r2SCAN meta-GGA run on Li3Pa2PuSe6 (C2/m) finished: enthalpy of formation = -1.59 eV per atom
r2SCAN meta-GGA run on CoNi2Rh9 (P4/mmm) finished: enthalpy of formation = 0.02 eV per atom
r2SCAN meta-GGA run on Zr4SnGeC2 (P-6m2) finished: enthalpy of formation = -0.89 eV per atom
r2SCAN meta-GGA run on CsAc2PtO5 (P4/mbm) finished: enthalpy of formation = -2.47 eV per atom
r²SCAN+rVV10 run on Rb2CdUSe4 (P2/m) finished: enthalpy of formation = -1.34 eV per atom
r²SCAN+rVV10 run on Rb2MgU2Te6 (C2/m) finished: enthalpy of formation = -1.10 eV per atom
r²SCAN+rVV10 run on Cs2MnNp2Se6 (C2/m) finished: enthalpy of formation = -1.49 eV per atom
r2SCAN meta-GGA run on Ca2ScVO6 (P21/c) finished: enthalpy of formation = -3.24 eV per atom
r2SCAN meta-GGA run on TiCo4Ga (F-43m) finished: enthalpy of formation = -0.16 eV per atom
r2SCAN meta-GGA run on ZrNiRhIr (Pmmm) finished: enthalpy of formation = -0.65 eV per atom
r2SCAN meta-GGA run on PbZn2F6 (P-31m) finished: enthalpy of formation = -2.57 eV per atom
r2SCAN meta-GGA run on Mg2GaAs (Cm) finished: enthalpy of formation = -0.46 eV per atom
r2SCAN meta-GGA run on CaSc2Co9 (R-3m) finished: enthalpy of formation = -0.10 eV per atom
r²SCAN+rVV10 run on Ba5Te4I (Immm) finished: enthalpy of formation = -2.03 eV per atom
r²SCAN+rVV10 run on Rb3Nd2AcSe6 (C2/m) finished: enthalpy of formation = -2.04 eV per atom
r2SCAN meta-GGA run on Zr2Ti3Cu2 (R3m) finished: enthalpy of formation = -0.03 eV per atom